First-principles data

According to HSE06, Pt substituting for Mo in A15 Mo3Sn in Pm-3n (1 in 24) has a near-Fermi-level density of states (DOS, window half-width ≈ 0.4 eV) of 0.476 states/eV per atom.

At the LDA level, rhombohedral MgY3Sc3Se8 in R-3m shows a near-Fermi-level density of states (DOS, window half-width ≈ 0.4 eV) of 0.318 states/eV per atom.

At the HSE06 level, a neutral Cu vacancy in Ti2MoCu in Fm-3m (32-atom cell) shows a near-Fermi-level density of states (DOS, window half-width ≈ 0.4 eV) of 0.604 states/eV per atom.

According to PBEsol, a vanadium atom occupying a Cr lattice site in cubic Ti2CrIr in Fm-3m (with 25% vanadium) has a near-Fermi-level density of states (DOS, window half-width ≈ 0.4 eV) of 0.975 states/eV per atom, a degree of spin polarisation around EF of 2.58 %, a total spin moment ms of the cell of 0.424 μB and a maximum site-projected spin moment of 0.886 μB.

According to HSE06, Ni5In3 in Cmmm (remark: doubtful: the average over energy may be far from the value at the Fermi level itself, and can even change the other way) has a near-Fermi-level density of states (DOS, window half-width ≈ 0.4 eV) of 0.385 states/eV per atom.

According to WC, hexagonal AlB2 in P6/mmm has a near-Fermi-level density of states (DOS, window half-width ≈ 0.4 eV) of 0.108 states/eV per atom.

At the BLYP level, a neutral Hf-site vacancy (V_{Hf}) in tetragonal HfZr2CrN4 in I-4m2 (supercell size: 32 atoms) shows a near-Fermi-level density of states (DOS, window half-width ≈ 0.4 eV) of 0.362 states/eV per atom, a degree of spin polarisation around EF of 17.11 % and a maximum site-projected spin moment of 2.680 μB.

At the r2SCAN+SOC level, a neutral Ga-site vacancy (V_{Ga}) in tetragonal Ru2GaP in P4/mmm (supercell size: 32 atoms) (remark: doubtful: the average over energy may be far from the value at the Fermi level itself, and can even change the other way) shows a near-Fermi-level density of states (DOS, window half-width ≈ 0.4 eV) of 0.327 states/eV per atom.

At the optB88-vdW+U level, cubic GdNi2 in Fd-3m shows a near-Fermi-level density of states (DOS, window half-width ≈ 0.4 eV) of 0.626 states/eV per atom, a degree of spin polarisation around EF of 12.51 % and a maximum site-projected spin moment of 6.948 μB.

According to HSE06, a neutral Nb vacancy in Nb3Zn in Pm-3n (32-atom cell) has a near-Fermi-level density of states (DOS, window half-width ≈ 0.4 eV) of 0.883 states/eV per atom.

At the TASK level, a Sc atom occupying a Co lattice site (Sc_{Co}) in cubic Laves phase TiCo2 (1/16 substitution) shows a near-Fermi-level density of states (DOS, window half-width ≈ 0.4 eV) of 1.283 states/eV per atom.

According to r2SCAN+SOC, a P atom occupying a Bi lattice site (P_{Bi}) (site 2 of 2) in triclinic La6As2SbBi3 in P-1 (1/9 substitution) has a near-Fermi-level density of states (DOS, window half-width ≈ 0.4 eV) of 0.177 states/eV per atom.

At the HISS level, a Zn atom occupying a Pd lattice site (Zn_{Pd}) (11-fold site) in trigonal Pd2P in P31m (1/18 substitution) shows a near-Fermi-level density of states (DOS, window half-width ≈ 0.4 eV) of 0.329 states/eV per atom.

At the HISS level, rhombohedral CaScS2 in R-3m shows a near-Fermi-level density of states (DOS, window half-width ≈ 0.4 eV) of 0.333 states/eV per atom.

According to HSE06, a Cr atom occupying a Nb lattice site (Cr_{Nb}) in hexagonal HfNb2AlC2 in P63/mmc (with 25% chromium) has a near-Fermi-level density of states (DOS, window half-width ≈ 0.4 eV) of 0.211 states/eV per atom, a degree of spin polarisation around EF of 15.68 %, a total spin moment ms of the cell of 2.794 μB and a maximum site-projected spin moment of 2.616 μB.

At the PBEsol level, orthorhombic Hf2Ti2NiPd in Pmn21 shows a near-Fermi-level density of states (DOS, window half-width ≈ 0.4 eV) of 1.059 states/eV per atom and an enthalpy of mixing ΔH_mix from the Pnma end members HfTiNi and HfTiPd of 6.865 meV atom⁻¹.